{"formula": "orthorhombic Al1 Cd2 Pt4 Zn1", "sg": "Fmm2, no. 42", "xc": "SevenNet-0 (machine-learned potential)", "Pt₄Zn₃Al–Pt₄Cd₃Al mixing energy (I4/mmm endmembers as reference) [meV atom⁻¹]": 40.43}